DFT results

- bare InP(110), reaction MeOH → OMe* + H* (dissociative adsorption), 1.47 nm² cell: r2SCAN+rVV10 length of the newly formed H-P bond in the product 1.42 Å, length of the newly formed O-In bond in the product 2.02 Å